Computed values

Compound; Symmetry; Method; Result
IrP2O5; P321; r²SCAN+rVV10; "ρ 5.23 g cm⁻³; E_hull (compound itself excluded from the hull) 167 meV atom⁻¹; atomisation energy per atom 5.34 eV per atom; D(EF) 0.15 per eV per atom"
Ta3CN; R3m; DFT-r2SCAN; bulk modulus B0 299 GPa
Mn2AlO2F3; P-4m2; r²SCAN+U; net magnetic moment μ 0.00 Bohr magnetons per atom
Bi14Fe12MoO42; C2; r²SCAN+rVV10; net magnetic moment μ 0.00 Bohr magnetons per atom